Calculated properties

Task: estimate the r2SCAN result for RbPb(CO3)2 [C2/c].
Answer: volume 15 Å³ per atom

Q: What does r²SCAN+rVV10 give for Zn2PdCl8 [C2/m]?
A: The electron density of states mass is 15 m_e, the effective density of conduction states at 300 K is 1.4e+21 per cm³, the distance to the next conduction band is 0.11 eV, the hole mass is 2.6 m_e, the hole density of states mass is 4.5 m_e and the effective density of valence states at 300 K is 2.4e+20 per cm³.